Simulation summary

We ran DFT-r2SCAN on the (001) surface of V4SiSe8 in F-43m (10.0 Å film) and found that its D(E) averaged from about 0.2 eV below to about 0.2 eV above E$_{F}$ is 0.161 states/eV per atom, its spin polarization ratio near the Fermi energy is 77.78 % and its maximum local spin moment is 2.045 μB. When LiRuO$_{3}$ in R$\bar{3}$c is calculated with MACE-MPA-0 (machine-learned potential), the lowest optical phonon frequency at Γ (imaginary shown as negative) is -185.2 cm^-1. We ran DFT-PBEsol on RhPt4 in R-3m and found that its D(E) averaged from about 0.2 eV below to about 0.2 eV above E$_{F}$ is 1.774 states/eV per atom, its VRH shear modulus G is 84.60 GPa, its E$_{VRH}$ is 231.3 GPa, its C$_{11}$ is 417.6 GPa, its C$_{12}$ is 235.1 GPa and its C$_{13}$ is 220.0 GPa. We ran DFT-r2SCAN on $\mathrm{La_{Ba}}$ in Ba$_{3}$SrAs in R$\bar{3}$m (substituted fraction x = 1/21) and found that its substitution energy is 0.21 eV. We ran DFT-HSE06 on a slab model of the (001) surface of Sr$_{2}$NF (thickness ≈ 13 Å, Br substituted for the outermost F) and found that its VBM depth below vacuum is 4.29 eV. When YNbAsO in P4/nmm is calculated with DFT-HSE06, the computed band gap is 0.00 eV. When Ca6Cu14MgZn2Ag in R3m is calculated with MS-PBEl, the D(E) averaged from about 0.4 eV below to about 0.4 eV above E$_{F}$ is 0.450 states/eV per atom. When Mn5FeCo4 in P4/mmm is calculated with DFT-PBEsol, the D(E) averaged from about 0.4 eV below to about 0.4 eV above E$_{F}$ is 0.963 states/eV per atom, the spin polarization ratio near the Fermi energy is 72.09 % and the maximum local spin moment is 2.738 μB.